Simulation summary

| Crystal | System | Theory | Remark | Adsorption energy before reaction (negative if bound) [eV] |
|---|---|---|---|---|
| amorphous HfO2 (6.7 F nm⁻²) | etch step *HfF4 + HCl(g) → *HfF4-Cl + H (on 1 O), where Cl is shared with Hf (HCl splitting its H-Cl bond), starting geometry around one Hf atom: Hf-O bonds of 1.96, 2.03, 2.03 Å, Hf-F bonds of 2.16, 2.18, 2.25, 2.43 Å, in a cell of 1.19 nm² | r²SCAN+rVV10 | not checked against measurements; one patch of a glass that a learned potential made; one site of one small amorphous model; the surface is metastable, as it has a lower form | -0.71 |